When C<sub>18</sub>H<sub>30</sub>O<sub>2</sub> (space group P-1) is calculated with r2SCAN+rVV10, the distance between the nearest carbon and hydrogen atoms is 1.08 angstrom, the distance between the nearest carbon and oxygen atoms is 1.37 angstrom and the nearest-neighbour spacing d(C–C) is 1.39 angstrom.

When AgNiSbS<sub>3</sub> (space group P2<sub>1</sub>2<sub>1</sub>2<sub>1</sub>) is calculated with DFT (r2SCAN), the distance between the nearest nickel and sulfur atoms is 2.19 angstrom, the distance between the nearest antimony and sulfur atoms is 2.47 angstrom and the distance between the nearest silver and sulfur atoms is 2.49 angstrom.

We ran r2SCAN+rVV10 on PtPS<sub>4</sub> (space group P-1) and found that its distance between the nearest phosphorus and sulfur atoms is 2.03 angstrom and its distance between the nearest platinum and sulfur atoms is 2.28 angstrom.

We ran DFT (r2SCAN) on ZrMn<sub>5</sub>Ga<sub>7</sub> (space group Imm2) and found that its distance between the nearest manganese and gallium atoms is 2.50 angstrom and its distance between the nearest zirconium and gallium atoms is 2.88 angstrom.

We ran DFT (r2SCAN) on Li<sub>2</sub>WO<sub>4</sub>(IV) and found that its distance between the nearest tungsten and oxygen atoms is 1.79 angstrom and its distance between the nearest lithium and oxygen atoms is 1.96 angstrom.

When HfPtZn (space group Cmcm) is calculated with DFT (r2SCAN), the nearest-neighbour spacing d(Zn–Zn) is 2.62 angstrom, the distance between the nearest platinum and zinc atoms is 2.71 angstrom and the distance between the nearest hafnium and platinum atoms is 2.75 angstrom.

When Ca3BiP (space group C2/m) is calculated with r2SCAN+rVV10, the distance between the nearest calcium and phosphorus atoms is 2.74 angstrom and the distance between the nearest calcium and bismuth atoms is 3.18 angstrom.

We ran DFT (r2SCAN) on LaAu<sub>4</sub>Zn<sub>9</sub> (space group I4/mcm) and found that its nearest-neighbour spacing d(Zn–Zn) is 2.53 angstrom, its distance between the nearest gold and zinc atoms is 2.57 angstrom and its distance between the nearest lanthanum and gold atoms is 3.55 angstrom.

We ran DFT (r2SCAN) on Fe4Rh3Pt (space group Pmma) and found that its distance between the nearest iron and rhodium atoms is 2.57 angstrom and its distance between the nearest iron and platinum atoms is 2.61 angstrom.

When La<sub>2</sub>Y<sub>2</sub>In (space group R-3m) is calculated with DFT (r2SCAN), the distance between the nearest yttrium and indium atoms is 3.23 angstrom and the distance between the nearest lanthanum and indium atoms is 3.46 angstrom.

We ran DFT (r2SCAN) on Tb<sub>2</sub>AlGe<sub>3</sub> (space group Pnma) and found that its nearest-neighbour spacing d(Ge–Ge) is 2.53 angstrom, its distance between the nearest aluminum and germanium atoms is 2.55 angstrom and its distance between the nearest terbium and germanium atoms is 2.96 angstrom.

We ran DFT (r2SCAN) on Y<sub>3</sub>RhSi<sub>3</sub> (space group C2/m) and found that its distance between the nearest rhodium and silicon atoms is 2.43 angstrom, its nearest-neighbour spacing d(Si–Si) is 2.52 angstrom and its distance between the nearest yttrium and silicon atoms is 2.91 angstrom.

We ran DFT (r2SCAN) on Ca<sub>2</sub>NiPtSn<sub>4</sub> (space group Amm2) and found that its distance between the nearest nickel and tin atoms is 2.68 angstrom, its distance between the nearest platinum and tin atoms is 2.75 angstrom, its distance between the nearest calcium and nickel atoms is 3.03 angstrom and its distance between the nearest calcium and platinum atoms is 3.06 angstrom.

We ran DFT (r2SCAN) on Li5BSe4 (space group Pmmn) and found that its distance between the nearest boron and selenium atoms is 2.10 angstrom and its distance between the nearest lithium and selenium atoms is 2.54 angstrom.

We ran r2SCAN+rVV10 on Sr<sub>3</sub>ZnN (space group Pm-3m) and found that its distance between the nearest strontium and nitrogen atoms is 2.61 angstrom and its distance between the nearest strontium and zinc atoms is 3.69 angstrom.

When La<sub>12</sub>Rh<sub>6</sub>In (space group Im-3) is calculated with DFT (r2SCAN), the distance between the nearest lanthanum and rhodium atoms is 2.69 angstrom and the distance between the nearest lanthanum and indium atoms is 3.75 angstrom.

When β-erbium dihydride is calculated with DFT (r2SCAN), the distance between the nearest erbium and hydrogen atoms is 2.21 angstrom.

When C<sub>10</sub>H<sub>16</sub>CaCuO<sub>10</sub> (space group P-1) is calculated with r2SCAN+rVV10, the distance between the nearest hydrogen and oxygen atoms is 0.97 angstrom, the distance between the nearest hydrogen and carbon atoms is 1.09 angstrom, the distance between the nearest carbon and oxygen atoms is 1.23 angstrom, the nearest-neighbour spacing d(C–C) is 1.52 angstrom, the distance between the nearest copper and oxygen atoms is 1.91 angstrom and the distance between the nearest calcium and oxygen atoms is 2.33 angstrom.

We ran DFT (r2SCAN) on BaPu<sub>2</sub>O<sub>6</sub> (space group P-31m) and found that its distance between the nearest plutonium and oxygen atoms is 2.14 angstrom and its distance between the nearest barium and oxygen atoms is 2.74 angstrom.

We ran DFT (r2SCAN) on MgMn6P4 (space group P-6m2) and found that its distance between the nearest manganese and phosphorus atoms is 2.31 angstrom and its distance between the nearest magnesium and phosphorus atoms is 2.74 angstrom.

When Ca<sub>4</sub>Ga<sub>3</sub>Sn (space group Pmm2) is calculated with DFT (r2SCAN), the nearest-neighbour spacing d(Ga–Ga) is 2.57 angstrom, the distance between the nearest gallium and tin atoms is 2.74 angstrom, the distance between the nearest calcium and gallium atoms is 3.16 angstrom and the distance between the nearest calcium and tin atoms is 3.23 angstrom.

We ran r2SCAN+rVV10 on C<sub>3</sub>H<sub>9</sub>Cl<sub>3</sub>GaSb (space group Pnma) and found that its distance between the nearest carbon and hydrogen atoms is 1.09 angstrom, its distance between the nearest antimony and carbon atoms is 2.12 angstrom and its distance between the nearest gallium and chlorine atoms is 2.18 angstrom.

When AcRhRuO6 (space group P312) is calculated with DFT (r2SCAN), the distance between the nearest ruthenium and oxygen atoms is 1.94 angstrom, the distance between the nearest rhodium and oxygen atoms is 1.99 angstrom and the distance between the nearest actinium and oxygen atoms is 2.52 angstrom.

When Ba<sub>2</sub>TeO<sub>5</sub> (space group C2/c) is calculated with DFT (r2SCAN), the distance between the nearest tellurium and oxygen atoms is 1.89 angstrom and the distance between the nearest barium and oxygen atoms is 2.60 angstrom.

We ran DFT (r2SCAN) on CaLaNi<sub>4</sub>Si<sub>2</sub> (space group P-6m2) and found that its distance between the nearest nickel and silicon atoms is 2.33 angstrom, its distance between the nearest calcium and nickel atoms is 2.86 angstrom and its distance between the nearest lanthanum and nickel atoms is 2.91 angstrom.

We ran r2SCAN+rVV10 on K<sub>5</sub>CuTeS<sub>2</sub> (space group P4/mmm) and found that its distance between the nearest copper and sulfur atoms is 2.10 angstrom, its distance between the nearest potassium and sulfur atoms is 2.98 angstrom and its distance between the nearest potassium and tellurium atoms is 3.82 angstrom.

We ran r2SCAN+rVV10 on Ba3GaBi3 (space group Cmce) and found that its distance between the nearest gallium and bismuth atoms is 2.81 angstrom and its distance between the nearest barium and gallium atoms is 3.38 angstrom.

When CoPt<sub>5</sub> (space group P4/mmm) is calculated with DFT (r2SCAN), the distance between the nearest cobalt and platinum atoms is 2.63 angstrom and the nearest-neighbour spacing d(Pt–Pt) is 2.74 angstrom.

We ran DFT (r2SCAN) on MgPdSn (space group P-62m) and found that its distance between the nearest palladium and tin atoms is 2.74 angstrom and its distance between the nearest magnesium and palladium atoms is 2.91 angstrom.

When C<sub>22</sub>H<sub>34</sub>Al<sub>2</sub>N<sub>2</sub> (space group P-1) is calculated with r2SCAN+rVV10, the distance between the nearest hydrogen and carbon atoms is 1.08 angstrom, the distance between the nearest nitrogen and carbon atoms is 1.29 angstrom, the nearest-neighbour spacing d(C–C) is 1.38 angstrom and the distance between the nearest aluminum and carbon atoms is 1.99 angstrom.

When MnRhPdGa (space group I-4m2) is calculated with DFT (r2SCAN), the distance between the nearest manganese and palladium atoms is 2.65 angstrom, the distance between the nearest manganese and rhodium atoms is 2.65 angstrom and the distance between the nearest rhodium and gallium atoms is 2.65 angstrom.

We ran DFT (r2SCAN) on Cu<sub>2</sub>Ag<sub>5</sub>Au<sub>5</sub> (space group C2/m) and found that its distance between the nearest silver and gold atoms is 2.78 angstrom, its distance between the nearest copper and gold atoms is 2.79 angstrom and its nearest-neighbour spacing d(Ag–Ag) is 2.81 angstrom.